Crystal  Space group  Case  measured  Method  Remark  Result
V2AlC  R3m  -  -  PBEsol  without LO-TO splitting  highest zone-center phonon 726 cm-1
platinum(II) sulfide (PtS)  P4$_2$/m, No. 84  tungsten substituting for platinum ($\mathrm{W_{Pt}}$) (site 3 of 3), 1 in 16  -  SCAN+rVV10  doubtful: it includes the strain energy of another functional's geometry  substitution energy 2.75 eV
PdRh$_2$  I4/mmm, No. 139  copper substituting for rhodium ($\mathrm{Cu_{Rh}}$), 1 in 18  -  r2SCAN  -  density of states within about 0.4 eV of the Fermi level 1.541 states/eV per atom
Pt3Pd2Zn4  P-3m1  -  -  r2SCAN  -  density of states within about 0.2 eV of the Fermi level 0.261 states/eV per atom
HfSc$_2$N$_3$  P$\bar{3}$m1, No. 164  neutral carbon interstitial ($\mathrm{C_{i}}$), 24-atom cell, from the pure elements  -  SCAN  doubtful: it includes the strain energy of another functional's geometry  formation energy 5.15 eV
cubic TiS2  Fd-3m  -  TiS2 (P-3m1): Debye temperature 234 K (powder, calorimetric, from T^3 term, counting one atom per formula unit, low-temperature heat capacity)  r2SCAN  -  longitudinal speed of sound in a polycrystal 5.629 km/s; transverse speed of sound in a polycrystal 3.296 km/s; elastic Debye temperature 403.2 K
SnInPd$_2$Sr(100) surface  P4/nmm, No. 129  7.0 Å film  -  TASK  -  work function 3.24 eV
Cr$_8$W  I4/mmm, No. 139  -  -  PET-OMat-S (machine-learned potential)  -  bulk modulus 217 GPa
Pt$_5$YAs  P4/mmm, No. 123  neutral platinum vacancy defect ($\mathrm{Vac_{Pt}}$) (10-fold site), 28-atom cell, from the pure elements  -  r2SCAN+D3(BJ)+SOC  doubtful: it includes the strain energy of another functional's geometry  formation energy 1.38 eV
Ni$_5$CoMnFe$_5$  Cm, No. 8  -  -  PBEsol  -  magnetic moment 1.65 μB/atom
Zn$_2$Pd$_2$Ca  P4/mbm, No. 127  indium substituting for palladium ($\mathrm{In_{Pd}}$), 1 in 12  -  r2SCAN  -  lattice constant a 7.537 Å; lattice constant c 2.980 Å; mean distance from the doped site to its 12 nearest neighbours 2.957 Å; change in volume per atom 2.079 %
Mo$_3$W$_2$V$_3$  Immm, No. 71  -  -  LDA  -  density of states within about 0.2 eV of the Fermi level 0.544 states/eV per atom
L12 TiAl3  Pm-3m  V substituting for Ti, 1 in 8  -  PBEsol  -  substitution energy 1.02 eV
L12 Ni$_3$Mn  -  lithium substituting for nickel ($\mathrm{Li_{Ni}}$), 1 in 24  -  HSE06  -  density of states within about 0.4 eV of the Fermi level 0.299 states/eV per atom; spin polarisation near the Fermi level -32.17 %; net spin moment of the cell 46.99 μB; largest spin moment on one atom 3.974 μB
InPd$_2$Yb$_2$  P4/mbm, No. 127  neutral ytterbium vacancy defect ($\mathrm{Vac_{Yb}}$), 40-atom cell, from the pure elements  -  r2SCAN  doubtful  formation energy 3.05 eV
YbRu2Si2  I4/mmm  (100) surface, 6.2 Å film  -  HSEsol  -  calculated band gap 0.00 eV
SnGe$_3$Si  Cm, No. 8  arsenic substituting for germanium ($\mathrm{As_{Ge}}$) (site 4 of 6), 1 in 18  -  r2SCAN  -  substitution energy 0.62 eV
wurtzite-stannite copper zinc silicon selenide  -  iron substituting for copper ($\mathrm{Fe_{Cu}}$), 1 in 8  -  HSE06  -  calculated gap between filled and empty levels 0.922 eV; net spin moment of the cell 3 μB; largest spin moment on one atom 2.811 μB
Ba2NbIrO6  Fm-3m  Bi substituting for Ba, 1 in 8  -  r2SCAN  -  lattice constant a 8.149 Å; mean distance from the doped site to its 12 nearest neighbours 2.859 Å; change in volume per atom 0.952 %
VHf$_3$N$_4$  Pm$\bar{3}$m, No. 221  -  -  HSE06  not the ground state  density of states within about 0.4 eV of the Fermi level 0.153 states/eV per atom; spin polarisation near the Fermi level -9.44 %; largest spin moment on one atom 2.036 μB
MgHgS2  -  (010) film, about 9 Å thick (on the ordered crystal's own axes), with Cd for the outermost Hg  -  PBEsol  -  electron affinity 4.51 eV
TaCrSr$_2$O$_6$  I4/m, No. 87  indium substituting for strontium ($\mathrm{In_{Sr}}$), 1 in 8  -  AK13  not the ground state  net spin moment of the cell 13 μB; largest spin moment on one atom 2.859 μB
Al$_2$CuAgS$_4$  I$\bar{4}$2m, No. 121  -  -  r2SCAN+D3(BJ)-ATM  -  electron effective mass 0.25 m_e
ZrSc$_2$N$_3$(11$\bar{2}$0) surface  P$\bar{3}$m1, No. 164  9.5 Å film  -  HSE12s  doubtful: it includes the strain energy of another functional's geometry  surface energy 3.16 J/m2
Pt5PdGe2Si  Amm2  (010) surface, 22.8 Å film  -  HSE06  -  work function 4.96 eV
Y$_2$MgCa  P4mm, No. 99  -  -  r2SCAN  -  density of states within about 0.4 eV of the Fermi level 1.289 states/eV per atom
ZrCu$_2$STe$_2$  C2/m, No. 12  -  -  HSE06  -  shortest distance between two atoms 2.325 Å
calcium metagermanate (CaGeO$_3$)  R$\bar{3}$, No. 148  (11$\bar{2}$0) facet, 10.3 Å film  -  r2SCAN  -  mean distance to the nearest neighbour 1.938 Å; distance between the film's outermost nuclei 9.741 Å; shortest distance between two atoms 1.759 Å
Hf2Cr3Ir  P63/mmc  neutral Ir vacancy, 36-atom cell, from the pure elements  -  HSE06  doubtful: it includes the strain energy of another functional's geometry  formation energy 5.31 eV
LiCrP2O7  P21  neutral Li vacancy, 44-atom cell, from the pure elements  -  r2SCAN+rVV10  doubtful: it includes the strain energy of another functional's geometry  formation energy 4.73 eV
InZnZr$_2$  I4/mmm, No. 139  -  -  r2SCAN  -  density of states within about 0.2 eV of the Fermi level 0.713 states/eV per atom; mean Fermi velocity 4.289 10⁵ m/s
MgTiN2  R-3m  (11-20) surface, 7.5 Å film  -  PBEsol  -  surface energy 2.67 J/m2